Calculated properties

We ran r2SCAN on Lu₆S₁₂W (R-3) and found that its formation enthalpy is -1.85 eV per atom.
When GaInSb₃Tl (Cc) is calculated with PBEsol, the formation enthalpy is 0.00 eV per atom.
When MoNb₃W₂ (P2/m) is calculated with HSE06, the formation enthalpy is -0.05 eV per atom.
We ran PBEsol on AlGaP2O8 (C2) and found that its formation enthalpy is -2.43 eV per atom.
We ran rev-vdW-DF2 on AsGaGeSe (P3m1) and found that its formation enthalpy is -0.28 eV per atom.
We ran PBEsol on NiPtScZn (I-4m2) and found that its formation enthalpy is -0.71 eV per atom.
When LaScZn₄ (P6/mmm) is calculated with r²SCAN+SOC, the formation enthalpy is -0.42 eV per atom.
When AtBr₃Hf₄N₄ (Fmm2) is calculated with rVV10, the formation enthalpy is -1.72 eV per atom.
When Br₂HgI₂Zr₂ (C2/m) is calculated with PET-OMAD-S (machine-learned potential), the formation enthalpy is -1.06 eV per atom.
When Cu2HgBr3I (P1) is calculated with HSE06, the formation enthalpy is -0.56 eV per atom.
We ran optPBE-vdW on ordered Cd₀.₄Hg₀.₆S₀.₂Te₀.₈ (R3m) and found that its formation enthalpy is -0.24 eV per atom.
When Li3Zn (Fm-3m) is calculated with WC, the formation enthalpy is -0.08 eV per atom.
When ordered Zr₀.₅Ti₀.₅AgSi₂ (P4mm) is calculated with PBEsol, the formation enthalpy is -0.39 eV per atom.
We ran RPA@r²SCAN on AuInZr (F-43m) and found that its formation enthalpy is -0.51 eV per atom.
When ordered Ti₃In₀.₅Ga₀.₅ (P-6m2) is calculated with r2SCAN, the formation enthalpy is -0.26 eV per atom.
When ordered In₀.₂₅Al₀.₇₅P₀.₇₅As₀.₂₅ (Pmm2) is calculated with PBEsol, the formation enthalpy is -0.44 eV per atom.
We ran LDA on PbCd2SSe2 (P-3m1) (remark: doubtful: it includes the strain energy of another functional's geometry) and found that its formation enthalpy is -0.49 eV per atom.
We ran PBEsol on stannite Cu₂HgSnTe₄ and found that its formation enthalpy is -0.12 eV per atom.
We ran PET-OMat-S (machine-learned potential) on B₄Ta₃Zr (Pmm2) and found that its formation enthalpy is -0.77 eV per atom.
When ordered Mg₀.₄Zn₀.₆S (I4/mmm) is calculated with HSE06 (remark: doubtful: it includes the strain energy of another functional's geometry), the formation enthalpy is -1.02 eV per atom.
When Cu₂HgSe₂SiTe₂ (Fmm2) is calculated with LDA (remark: doubtful: it includes the strain energy of another functional's geometry), the formation enthalpy is -0.08 eV per atom.
When HgI2Br (P1) is calculated with SCAN+rVV10, the formation enthalpy is -0.54 eV per atom.
When ordered K₀.₅Na₀.₅InI₂ (P2/m) is calculated with r2SCAN, the formation enthalpy is -1.15 eV per atom.
When AsB₅N₃P (Imm2) is calculated with PET-OMAD-S (machine-learned potential), the formation enthalpy is -0.42 eV per atom.